Calculated properties

Formula & Symmetry & System & Theory & Remark & Substitution energy [eV] \\
\hline
Al8As5Sb3 & P1 & Sn substituting for Sb (site 3 of 3), 1 in 6 & r2SCAN-L & doubtful: it includes the strain energy of another functional's geometry & 1.3 \\
ZrTaN$_{3}$ & Pnma & Ge dopant on a Ta site ($\mathrm{Ge_{Ta}}$), substitution level 1/8 & PET-OMat-S+D3(BJ) (machine-learned potential) & - & 5.2 \\
Ca$_{2}$Ir$_{4}$ZnSi$_{3}$ & P$\bar{4}$m2 & As dopant on a Si site ($\mathrm{As_{Si}}$) (4-fold site), substitution level 1/9 & DFT-r2SCAN & - & 0.4 \\
D022 TaPd$_{3}$ & I4/mmm & Cd dopant on a Ta site ($\mathrm{Cd_{Ta}}$), substitution level 1/9 & DFT-HSE06 & doubtful: it includes the strain energy of another functional's geometry & 0.8 \\
L12 PtNi$_{3}$ & - & Au dopant on a Ni site ($\mathrm{Au_{Ni}}$), substitution level 1/24 & SevenNet-0 (machine-learned potential) & - & 0.6 \\
A15 Mo3Si & Pm-3n & Mn substituting for Si, 1 in 8 & DFT-HSE06 & doubtful & 1.8 \\
MgLaNO & Pca2$_{1}$ & Ga dopant on a Mg site ($\mathrm{Ga_{Mg}}$), substitution level 1/8 & DFT-PBEsol & - & 1.9 \\
zinc-blende CdTe & F-43m & Mo substituting for Cd, 1 in 16 & DFT-r2SCAN & doubtful: a missing or small moment may come from starting with too little spin, or none & 3.6 \\
Sr$_{3}$Mg$_{4}$La & P4/mmm & Ca dopant on a Sr site ($\mathrm{Ca_{Sr}}$) (8-fold site), substitution level 1/12 & DFT-PBEsol & - & 0.0 \\
arsenopyrite-type IrN$_{2}$ & - & Si dopant on an Ir site ($\mathrm{Si_{Ir}}$), substitution level 1/12 & DFT-r2SCAN & - & -1.2 \\
Sc$_{5}$Pd$_{4}$Si$_{6}$ & C2/m & Mg dopant on a Sc site ($\mathrm{Mg_{Sc}}$) (12-fold site), substitution level 1/10 & r2SCAN+D3(BJ) & - & 1.8 \\
cubic ZrV$_{2}$O$_{7}$ & Pa$\bar{3}$ & Fe dopant on a Zr site ($\mathrm{Fe_{Zr}}$), substitution level 1/4 & r2SCAN+rVV10 & - & 8.3 \\
Ir2CuZn5 & I4/mmm & Pd substituting for Ir, 1 in 8 & DFT-r2SCAN & - & -0.5 \\
Sr$_{2}$NbN$_{3}$ & C2/c & Si dopant on a N site ($\mathrm{Si_{N}}$) (site 3 of 4), substitution level 1/12 & DFT-r2SCAN & - & 3.7 \\
CsRbTe$_{3}$ & Cc & Sb dopant on a Te site ($\mathrm{Sb_{Te}}$) (5-fold site), substitution level 1/18 & DFT-PBEsol & - & 0.6 \\
Ti$_{5}$In$_{6}$ & C2/m & vanadium dopant on a Ti site (site 2 of 3), substitution level 1/15 & DFT-r2SCAN & - & 0.3 \\